DFT results

With DFT (r2SCAN), we obtain for Hf2SnS6 (P-3m1) (remark: doubtful: it includes the strain energy of another functional's geometry) a ΔE_f of -1.39 eV atom⁻¹.
Calculations on Ir2Co3PtAl2 (#47) with r²SCAN+rVV10 (remark: doubtful: it includes the strain energy of another functional's geometry) yield a ΔE_f of -0.36 eV atom⁻¹.
Calculations on C6BrI2N3O6 (#5) with r²SCAN+D3(BJ) (remark: doubtful: it includes the strain energy of another functional's geometry) yield a ΔE_f of 0.04 eV atom⁻¹.
Calculations on CrWFe10 (Cm) with DFT (r2SCAN) (remark: doubtful: it includes the strain energy of another functional's geometry) yield a ΔE_f of 0.65 eV atom⁻¹.
With DFT (r2SCAN), we obtain for Ag3VTe4 (P-43m) a ΔE_f of -0.20 eV atom⁻¹.
Calculations on KInTe (#63) with DFT (r2SCAN) yield a ΔE_f of -0.85 eV atom⁻¹.
Calculations on rutile-type silicon(IV) oxide with hybrid DFT (HSE06) yield a ΔE_f of -2.80 eV atom⁻¹. In the lab, SiO2 (P42/mnm) shows a formation enthalpy of -874.4 kJ/mol (stishovite, 298 K).
Calculations on K2Li2HfSe4 (#12) with hybrid DFT (HSE06) yield a ΔE_f of -1.47 eV atom⁻¹.